First-principles data

Si(111) fully capped with H on top Si sites, 7.8 nm⁻² of which have been exchanged for F, one impact of a neutral 25 eV Ar atom, normal incidence at 0 K, aimed 0.1 Å off the highest Si, the path missing an F 1.6 Å above the top by 0.10 Å and a top-level Si by 0.10 Å, z measured downward from the host's highest atom, negative above it by r2SCAN molecular dynamics (remark: one trajectory, not a mean) -> kinetic energy of the substrate at t = 342.7 fs 2.87 eV, kinetic energy of the substrate at t = 510.7 fs 2.13 eV
a-SiO2 surface with 4.1 Si-CH3 moieties per nm², one impact of a neutral 50 eV Ar atom, θi = 0°, impact parameters 0.98 Å to H (1.2 Å above the top) and 1.54 Å to H (1.4 Å above the top), T = 0 K, depth zero at the host's topmost atom and positive inward by r2SCAN molecular dynamics (remark: the total energy wasn't well conserved; one trajectory, not a mean; a learned potential made the glass) -> kinetic energy of the substrate at t = 27.8 fs 10.79 eV, kinetic energy of the substrate at t = 33 fs 13.75 eV, kinetic energy of the substrate at t = 60.3 fs 12.06 eV, kinetic energy of the substrate at t = 103.3 fs 19.34 eV, kinetic energy of the substrate at t = 187.6 fs 17.73 eV, kinetic energy of the substrate at t = 269.8 fs 15.23 eV
bare monoclinic HfO2(-111), one impact of a neutral 50 eV Ar atom, incident at 75° from the normal, on a line that passes 1.67 Å from Hf 0.9 Å below the top and 1.94 Å from O 0.4 Å below the top, slab at 0 K, depths below the host's highest atom, negative above it by r2SCAN molecular dynamics (remark: one trajectory, not a mean) -> kinetic energy of the substrate at t = 133.2 fs 1.28 eV, kinetic energy of the substrate at t = 176.1 fs 1.23 eV